Computed values

[PBEsol] K2WO4 (space group C2/m), +1.6% biaxial strain in the (001) plane, other dimensions held: lowest Γ-point phonon frequency excluding acoustic modes (imaginary reported as negative) = 28.09 cm⁻¹
[LDA] germanium selenide (GeSe), two-dimensional crystal, uniaxial ε = +2.25% along the shortest lattice translation: strain energy = 2.676 meV/atom, σ_2D (uniaxial, tensile positive) = 0.966 N/m
[MACE-MPA-0+D3(BJ) (machine-learned potential)] tetragonal Pb2HfTiO6 (space group P4mm): average volume per atom = 14 Å^3/atom
[LDA] rhombohedral MgZnSe2 (space group R-3m), external pressure of 1.5 GPa (remark: doubtful): lowest Γ-point phonon frequency excluding acoustic modes (imaginary reported as negative) = 53.33 cm⁻¹
[PBE] orthorhombic titanium dioxide (TiO2) (space group Pnma): unit cell dimension a = 5.984 Å, b-axis length = 3.772 Å, c lattice constant = 9.063 Å, ρ = 2.593 g/cm3, nearest-neighbor distance averaged over all atoms = 1.843 Å [observed: TiO2 (rutile, P42/mnm): density 4.25 g/cm³ (synthetic)]
[PBE] rhombohedral HfZrC2 (space group R-3m), ε_biax = +3% in the (0001) plane: unit cell dimension a = 3.409 Å, c lattice constant = 31.90 Å, ρ = 9.117 g/cm3, nearest-neighbor distance averaged over all atoms = 2.371 Å, d_min(Zr–first shell) = 2.381 Å, largest Zr–ligand distance in the first coordination shell = 2.385 Å
[r2SCAN] tetragonal Au3In3N2As2 (space group P4mm): DOS within ~0.2 eV of E_F = 0.274 states/eV per atom
[GFN1-xTB (tight binding)] monoclinic Ga2InBAs4 (space group Pm), ε_biax = +1.2% in the (001) plane: average volume per atom = 21 Å^3/atom
[PET-OMat-S (machine-learned potential)] tetragonal Co4Hf4Ge7 (space group I4/mmm), ε_biax = -0.5% in the (001) plane: average volume per atom = 15 Å^3/atom
[GW (G0W0@PBE)] RbF (space group Fm-3m), +2% uniaxial strain along [110]: calculated bandgap = 9.3 eV [observed: unstrained RbF (NaCl structure, Fm-3m): band gap 10.3 eV]
[PBEsol] trigonal HfSnSSe3 (space group P3m1): average electron effective mass = 0.38 m_0
[PBEsol] monoclinic Ti3Al4 (space group C2/m): ρ = 3.756 g/cm3, nearest-neighbor distance averaged over all atoms = 2.705 Å, unit cell dimension a = 9.450 Å, b-axis length = 4.192 Å, c lattice constant = 5.614 Å, β angle of the conventional unit cell = 90.34 deg
[LDA] cubic perovskite PTO (remark: doubtful): average electron effective mass = 0.62 m_0
[PBEsol] monoclinic In2GeSiO7 (space group Cm), (001) plane strained biaxially by -2.25%, remaining dimensions unchanged: calculated bandgap = 2.7 eV
[PBEsol] trigonal Al2ScN3 (space group P3m1), +4.5% [1-100] uniaxial strain: lowest Γ-point phonon frequency excluding acoustic modes (imaginary reported as negative) = 88.10 cm⁻¹, average high-frequency dielectric constant = 5.581, directionally averaged long-wavelength refractive index = 2.362
[HSEsol] orthorhombic Ti2N2O (space group Cmc2_1): calculated bandgap = 3.1 eV